Formula	Case	Theory	Remark	Result
C on N's site with added H near the interface of Al2O3 on GaN(0001)	1.5 Å into the GaN from interface 1, the Ga face, (0001), of GaN against Al2O3	HISS	one site in one model; includes a wider rearrangement of the stack; its depth differs with its charge; the same calculation in HSE06 missed its lab check	thermodynamic charge transition level ε(+4/0) referenced to the GaN valence band maximum 0.91 eV
an N vacancy near the interface of Si3N4 on the polar faces of GaN	3.9 Å into the GaN from interface 1, the Ga face, (0001), of GaN against Si3N4	HSE06 hybrid DFT	one site in one model; this method missed its lab check	thermodynamic charge transition level ε(+3/+1) referenced to the GaN valence band maximum 0.47 eV; thermodynamic charge transition level ε(+1/0) referenced to the GaN valence band maximum 2.82 eV; thermodynamic charge transition level ε(0/-1) referenced to the GaN valence band maximum 3.10 eV
an O vacancy near the interface of SiO2 on GaN(1-100)	0.7 Å into the amorphous SiO2 from interface 1	TASK	one site in one model; one charge is only metastable; the same calculation in HSE06 missed its lab check	thermodynamic charge transition level ε(+2/+1) referenced to the GaN valence band maximum -0.08 eV
Ga vacancy near the pseudomorphic Al₀.₅Ga₀.₅N/GaN(0001) interface	GaN (0001̄) N-face against Al₀.₅Ga₀.₅N, interface 2, 1.6 Å into GaN, site bonded to 4 N	HSE06 hybrid DFT	one site in one model; a metastable level; the defect moves or rebonds away from this site; not converged with the cell's size; this method missed its lab check	thermodynamic charge transition level ε(+3/+2) referenced to the GaN valence band maximum 1.03 eV; conduction band minimum of GaN minus the (+3/+2) charge transition level 2.18 eV; thermodynamic charge transition level ε(+3/+2) referenced to the Al₀.₅Ga₀.₅N valence band maximum 1.34 eV; conduction band minimum of Al₀.₅Ga₀.₅N minus the (+3/+2) charge transition level 2.81 eV